First-principles data

Within r2SCAN, tetragonal ErBi2O4Br in P4/mmm is found to have a main Raman peak position of 59 cm⁻¹, an area percentage of the strongest Raman peak of 34, a Raman scattering efficiency S of the strongest mode of 310 ×10⁻⁹ per cm per sr, a Raman efficiency summed over all modes of 920 ×10⁻⁹ per cm per sr and an orientationally averaged clamped-ion permittivity of 5.34. Within r2SCAN+rVV10 and r2SCAN, hexagonal indium aluminum telluride (InAl3Te4) in P6_3mc is found to have a main Raman peak position of 99 cm⁻¹, an area percentage of the strongest Raman peak of 82, a Raman scattering efficiency S of the strongest mode of 6100 ×10⁻⁹ per cm per sr, a Raman efficiency summed over all modes of 7500 ×10⁻⁹ per cm per sr and an orientationally averaged clamped-ion permittivity of 7.39.